DFT results

Within GGA-PBEsol, CaIn₂S₃O (space group Cm) is found to have a calculated bandgap of 1.5 eV.
AcKSe₂ (space group R3̄m) was studied in HSE06+BSE, where its Eb^exc of the direct-exciton ground state equals 0.482 eV, its lowest bright exciton energy equals 3.141 eV and its real part of the complex refractive index at 589 nm with excitonic effects equals 2.504.